Simulation summary

AgBr$_{3}$Cl$_{3}$KRe (#1)
functional: r2SCAN
average nearest-neighbor distance for bromine atoms: 2.528 Å

Cu$_{3}$Nb$_{2}$O$_{8}$ (#2), Be-for-Cu substitution (site 1 of 2), site fraction 1/6
functional: BEEF-vdW
remark: not the ground state; doubtful: it includes the strain energy of another functional's geometry
ΔE$_{sub}$: -3.23 eV